Calculated properties

- tetragonal Ag₂ZnGaS₄ [I4̄, No. 82]: r2SCAN meta-GGA E_form -0.52 eV/atom